At the r2SCAN+D3(BJ) level, a two-dimensional structure of monoclinic SnHgSe2 (Cm, monoclinic) (2L) shows a calculated smallest direct gap of 1.357 eV. According to GGA-PBE, monoclinic PdSeS(001) (P21/c, monoclinic) (11.4 Å thick film) (remark: doubtful: it includes the strain energy of another functional's geometry) has a surface energy per unit area of 0.5 J m-2. According to GGA-PBEsol, trigonal ordered Sc0.5Al0.5N(11-20) (P3m1, trigonal) (5.0 Å thick film) has an ionization potential of 4.3 eV. According to HSE, a sheet of BiInSe2Te (R3m) (3 layers) has a calculated energy band gap of 0.7 eV. At the SevenNet-l3i5 (machine-learned potential) level, ferroelectric lithium metaniobate(11-20) (R3c, rhombohedral) (7.8 Å thick film) shows a surface energy per unit area of 1.0 J m-2. At the DFT-LDA level, rhombohedral ordered Na0.5Li0.5NbO3 (R3, rhombohedral) (remark: doubtful: it includes the strain energy of another functional's geometry) shows a formation energy of -2.9 eV atom⁻¹. According to DFT-LDA, a neutral platinum-on-selenium antisite (PtSe) (site 3 of 3) in trigonal SnPtSSe3 (P3m1, trigonal) (24-atom simulation cell) has a density of states N(E) averaged over approximately E_F ± 0.4 eV of 0.189 states/eV per atom. According to GGA-PBEsol, the (10-10) surface of ZrVN2 (R-3m) (5.4 Å film) has a work function of 3.8 eV. At the r²SCAN level, rhombohedral Ga2NAs(11-20) (R3m, rhombohedral) (7.2 Å thick film) shows a calculated smallest direct gap of 0.791 eV. According to r²SCAN, a gold substitutional on nickel (AuNi) in rhombohedral MnNiTi2O6 (R3, rhombohedral) (on 1 of 4 sublattice sites) has a net magnetic moment of the simulation cell (spin only) of 13 μ_B and a largest local magnetic moment (spin contribution) of 3.975 μ_B. At the DFT-LDA level, rhombohedral SnPbGe2 (R3m, rhombohedral) shows a cell volume per atom of 28 Å³/atom. At the PET-OMat-S (machine-learned potential) level, Ti3Al8 (C2/m) shows a formation energy of -0.3 eV atom⁻¹.